At the PBEsol level, CrMn3Ge4 (R3) shows an electronic density of states near the Fermi level (within about 0.2 eV) of 0.754 states/eV per atom, a spin polarization near the Fermi level of 21.57 % and a largest on-site spin moment of 2.047 Bohr magnetons.

At the PBEsol level, BaSi (Cmcm) shows an electronic density of states near the Fermi level (within about 0.2 eV) of 0.362 states/eV per atom.